DFT results

## (110) surface of polar orthorhombic (Pmn21) HfO2, bare, lowest termination found
r2SCAN+rVV10 results
remark: not checked against measurements
surface energy: 1.66 J/m²

## low-density a-InGaZnO$_4$ (ρ = 5.53 g/cm³), O atom (bonded to 1 In, 1 Ga and 2 Zn; 3.66 Å from the defect) at interstitial H (charge -1; as H on metal; nearest metals Zn at 1.8 Å, In at 1.9 Å, Zn at 2.5 Å, Ga at 2.8 Å and In at 3.1 Å)
DFT-r2SCAN results
remark: not checked against measurements; a learned potential made the glass; usually not the lowest form at this charge; without the cell's charged background, about 0.2 eV higher per unit of positive charge; with the core hole its sign may differ
O 1s XPS binding energy shift (initial-state approximation) referenced to the mean of all O sites in the defect-free film: -0.16 eV
O 1s binding energy shift in the initial-state approximation, relative to the same atom without the defect: -0.10 eV

## MoSi2 (I4/mmm), free-standing 1.13 nm thick (110) film, 5 atomic layers, with 5.6 F atoms/nm² adsorbed in an ordered layer on the top face, 300 K, current along [1-1-1]
RPBE on rescaled r2SCAN geometries results
remark: not checked against measurements
Sharvin conductance per unit width with E$_F$ shifted by -0.2 eV: 7.44 G₀/nm
Sharvin conductance per unit width with E$_F$ shifted by -0.1 eV: 5.34 G₀/nm
Sharvin conductance per unit width with E$_F$ shifted by +0.1 eV: 4.01 G₀/nm
Sharvin conductance per unit width with E$_F$ shifted by +0.2 eV: 4.89 G₀/nm

## Zn and Si co-doped wurtzite GaN (25% and 25% of cation sites, respectively), zero pressure, one Ga$_{24}$Zn$_{12}$Si$_{12}$N$_{48}$ SQS
r2SCAN+rVV10 results
volume per cation: 21.68 Å^3
unit-cell c/a ratio: 1.628
average internal cell parameter u, in units of c: 0.3758

## reaction Rh(EtCp)(cod)* → Rh(cod)* + (EtCp)* on Rh(211), cod: 1,5-cyclooctadiene
rev-vdW-DF2 results
remark: this method puts whole depositions too far uphill
energy of reaction with all species adsorbed separately: -1.69 eV

## theta-Al2O3 (C2/m), vacancy of Al next to a vacancy of O, in its lowest form at each charge
DFT-HSE06 results
remark: the supercell may bias an open shell's anisotropy; not checked against measurements
strain derivative of the defect formation energy, dE_f/dε, for biaxial tension in the (001) plane, q = +1, E$_F$ at the VBM: 74 meV/%
strain coefficient of the formation energy for uniaxial stress along [100], tension positive, charge state q = +1, E$_F$ = VBM: 4 meV/%

## transfer of one C atom from CCHCHC* to the Si/Ti-terminated C54-TiSi$_2$(131) surface (axes a < b < c) to give CHCHC* and C*
harmonic transition-state theory on r2SCAN+rVV10//rev-vdW-DF2 results
remark: the same calculation in rev-vdW-DF2 missed its lab check on barriers; the saddle has no imaginary mode on a rigid slab; the barrier may be too low, as DFT didn't follow the whole path
log10 of the forward rate constant in s⁻¹ at 200 °C: -4.0
log10 of the forward rate constant in s⁻¹ at 300 °C: -1.0
log10 of the forward rate constant in s⁻¹ at 400 °C: 1.1

## CH$_3$CH$_2$CHC* → CH$_3$CHCHC* + H* on the Si-terminated tetragonal WSi$_2$(112) surface
RPBE//rev-vdW-DF2 results
activation energy (E$_a$) relative to the adsorbed reactant state: 0.37 eV

## otherwise H-covered Ge(110), reaction PH2C(CH3)3(g) → PHC(CH3)3* + H* (dissociative adsorption) at two bonded surface atoms (bare Ge and bare Ge), 1.36 nm² cell
r2SCAN+rVV10 results
remark: not checked against measurements
adsorption energy prior to reaction, negative for binding: -1.37 eV
E(product) − E(separated reactants): -1.44 eV

## bulk ZrF4 (C2/c), etch reaction ZrF4(s) + TMEDA(g) → ZrF4(TMEDA)(g) (TMEDA = tetramethylethylenediamine)
HSE06-D3(BJ)//r2SCAN+rVV10 results
remark: only r2SCAN+rVV10 has a lab check's verdict
overall energy of reaction per atom etched: 0.46 eV

## reaction Al(N(CH3)2)(acac)* → Al(N(CH3)2)* + acac* on Al-terminated θ-CuAl2(001), acac: acetylacetonate
rev-vdW-DF2 results
remark: this method missed its lab check; DFT didn't follow the whole path
activation energy (E$_a$) relative to the adsorbed reactant state: 0.95 eV

## SiO$_2$ (amorphous, Si-CH$_3$ coverage 4.1 nm⁻²), F atom (bonded to Hf; F-Hf 1.90 Å; one of 2 alike) of intact adsorbed HfF4, areal coverage of 0.69 per square nanometer
HSE06 ΔSCF on r2SCAN+rVV10 geometries results
remark: its lab check passed, but had no case like this; one small patch, and a learned potential made the glass
BE(F 1s) relative to E$_{vac}$ of the surface prior to adsorption (single-line experimental calibration): 689.78 eV

## gaseous BH3(PMe3), name: trihydrido(trimethylphosphine)boron
CCSD(T)//ωB97X-D3(BJ) results
remark: not checked against measurements
vertical ionization potential: 10.08 eV
IP_ad: 8.78 eV

## amorphous In-Ga mixed oxide with a molar In-to-Ga ratio of 2:1, O vacancy (charge +1; the missing O was bonded to 1 In and 2 Ga; nearest metals Ga at 1.8 Å, Ga at 2.1 Å, In at 2.3 Å, In at 3.1 Å and In at 3.5 Å)
DFT-HSE06 results
remark: not checked against measurements; a learned potential made the glass; it may ionize in a larger cell
energy relative to the average of the states with one more and one fewer electron (positive means this form is never stable): 0.95 eV

## Ta$_2$O$_5$ (amorphous), reaction Ta-O + HF → Ta-F + H-O of one molecule with one Ta-O bond, breaking one 2.06 Å bond, chosen for its low saddle-point energy, between an attacked Ta with 5 O ligands and a leaving O linking 2 Ta at an angle of 139°
PBE0-D3(BJ) on r2SCAN+rVV10 geometries results
remark: a learned potential made the glass
calculated band gap E$_g$ at Γ of the pristine host (no molecule present): 5.52 eV
calculated E$_g$(Γ) of the cell in the reactant complex: 5.52 eV

## amorphous HfO$_2$ film on amorphous InGa$_3$Zn$_2$O$_8$, Zn atom (bonded to 4 O at 1.88 to 2.13 Å; 2.2 Å from the defect's centre; 4.3 Å into the amorphous InGa3Zn2O8 from the interface) at an O vacancy (charge +2; 2.5 Å into the amorphous InGa3Zn2O8 from the interface) in a stack
HSE06 ΔSCF results
remark: atoms' shifts narrowly missed their lab check; one small model of the interface; includes a wider rearrangement of the stack
XPS binding-energy shift of Zn 2p from the same atom's defect-free value: 1.06 eV

## ZrO$_2$:(Gd,Ta) in the polar Pca2₁ phase, on 3.12% and 3.12% of cation sites respectively, zero stress, one Zr$_{30}$GdTaO$_{64}$ SQS supercell, best unconstrained minimum-energy path found for switching 32 f.u.
DFT-r2SCAN results
remark: not checked against measurements
energy barrier for polarization reversal: 32.6 meV per formula unit

## Ru(10$\bar{1}$5) slab with a SiH adsorbate layer, slab cell with a surface area of 1.35 nm²
r2SCAN+rVV10//rev-vdW-DF2 results
remark: a forced packing, past saturation
ΔE$_f$ per adsorbate at 17.7 nm^-2 vs. SiH$_4$(g) and H$_2$(g), mean: -1.11 eV

## cubic boron arsenide, nickel-for-boron substitution ($\mathrm{Ni_{B}}$)
DFT-HSE06 results
distance between Ni and its nearest neighbor As in the -2 charge state: 2.18 Å
displacement of Ni from the lattice site in charge state -2: 0.10 Å

## CF$_4$ on Si(100)-(2×1) with each dimer atom capped by a single H, molecularly adsorbed at 0.85 per nm²
HSE06-D3//r2SCAN+rVV10 results
remark: not checked against measurements
ΔE$_{ads}$ (negative means binding): -0.14 eV

## transition state for gas-phase addition of H$_2$ to MoO$_2$F$_2$ to form Mo(OH)$_2$F$_2$, reaction path with 2S+1 = 1
ωB97X-D3(BJ) results
imag. freq. (abs. value): 1921 cm^-1
additional inter-reactant Mo–H bond distance: 2.40 Å
Mayer bond order (MBO) of the additional Mo–H bond linking the reactants: 0.18
net Hirshfeld charge on the first reactant moiety: -0.10 e

## MoC (P-6m2), interstitial Co
PBEsol on r2SCAN geometries results
remark: not checked against measurements
solution energy of Co relative to bulk Co: 5.09 eV

## NiAl (Pm-3m), Nb on Ni's site at the antiphase boundary on (112), with a shift of 1/2[11-1]
RPBE on r2SCAN geometries results
remark: not checked against measurements; may be too low, as whole planes slid
E$_{seg}$ at the site nearest the fault plane, negative for binding: -1.039 eV

## amorphous Ga-Zn mixed oxide with a molar Ga-to-Zn ratio of 2:1, Zn atom (bonded to 4 O; 2.86 Å from the defect) at an O vacancy (charge +2; the missing O was bonded to 1 Ga and 2 Zn; nearest metals Ga at 1.9 Å, Zn at 2.9 Å, Ga at 2.9 Å, Zn at 3.0 Å and Zn at 3.1 Å)
LAK on r2SCAN geometries results
remark: such values missed their lab check; a learned potential made the glass
zinc-67 quadrupolar coupling C_Q: -28.1 MHz

## Al,Gd-codoped m-Hf$_{0.5}$Zr$_{0.5}$O$_2$ (P21/c), 6.25% Al and 6.25% Gd per cation site, compensating V_O on 3.12% of O sites, zero pressure, one Hf$_{14}$Zr$_{14}$Al$_2$Gd$_2$O$_{62}$ SQS
r2SCAN+rVV10 results
remark: a more distorted form of the stress-free monoclinic phase is lower
calculated density: 7.648 g/cc
effective infrared-active mode frequency: 336 cm^-1

## dissociation of cyclo[C(CH$_3$)(SiI$_2$)CHCHCHCH]* into cyclo[C(CH$_3$)(SiI)CHCHCHCH]* and I* on the Si-terminated PtSi(011) surface (axes b < a < c)
harmonic transition-state theory on optB88-vdW//rev-vdW-DF2 results
remark: the same calculation in rev-vdW-DF2 missed its lab check on barriers; the saddle has no imaginary mode on a rigid slab
log10 of the forward rate constant in s⁻¹ at 200 °C: 7.1
log10 of the forward rate constant in s⁻¹ at 300 °C: 8.1
log10 of the forward rate constant in s⁻¹ at 400 °C: 8.8
log10 of the reverse reaction rate per site in s⁻¹ at unit coverages and 300 °C: 7.2

## amorphous SiO2 with one OH group to six Si (modelled as Si36O75H6), reaction Si-OH + HCl → Si-Cl + H2O of one molecule with one Si-OH bond, at one 1.62 Å bond picked for a low transition state, with the attacked Si bonded to 4 O, and the leaving O to 1 H and 1 Si at an angle of 118° to the bond
r2SCAN on r2SCAN+rVV10 geometries results
remark: not checked against measurements; the glass is a bond-switching model
energy of the pre-reaction complex relative to the gas-phase molecule and the bare glass: -0.29 eV

## phosphosilicate glass with one P to eight Si (modelled as Si32P4O74), reaction Si-O + H2 → Si-H + H-O of one molecule with one Si-O bond, at one 1.62 Å bond picked as typical, with the attacked Si bonded to 4 O, and the leaving O to 2 Si at an angle of 148° to the bond
r2SCAN+rVV10 results
remark: the glass is a bond-switching model
ZPE correction to the energy of the unreacted molecule next to the bond (relative to the free gas and bare glass): 0.10 eV
zero-point energy (ZPE) contribution to the transition state energy, referenced to the isolated molecule and the empty glass: 0.13 eV
ZPVE contribution to the reaction energy ΔE$_r$ (w.r.t. the gas-phase reactant and guest-free glass): 0.26 eV

## gas-phase ion-pair formation e⁻ + Hf(NMe2)(OEt) → Hf(OEt)⁺ + NMe2⁻ + e⁻
PBE0-D3(BJ)//ωB97X-D3(BJ) results
remark: not checked against measurements
0 K thermochemical threshold energy: 9.41 eV

## bromine-modified NiSi(010) (initially bare, 14.2 adsorbed Br/nm², Pnma indexing with b as the smallest lattice constant), reaction Br(g) → Br(surface), 1.13 nm² slab cell
r2SCAN+rVV10 results
remark: not checked against measurements; a rebuilt layer, which a real surface needn't reach; the starting surface has a lower form
average ΔE of reaction over the coverage range from zero to the present coverage: -2.60 eV

## fcc Ir(100) capped with a thin melt-quenched Al$_2$O$_3$ layer, layer areal density 51 atoms/nm², average of 2 samples, 118 Å² in-plane cell
r2SCAN + Boltzmann transport results
remark: this method missed its lab check; a learned potential made the layer
surface diffuseness 1 − p (0 = fully specular): 0.664
dρ/d(1/t) per surface in the thick-film limit: 4.92 μΩ cm nm

## one Ni adatom on unsupported graphene with a double vacancy whose 4 dangling bonds are each capped by one H
r2SCAN+rVV10 results
remark: not checked against measurements; leaving the opening costs more
activation energy for penetration of the sheet from its lowest-energy site: 0.91 eV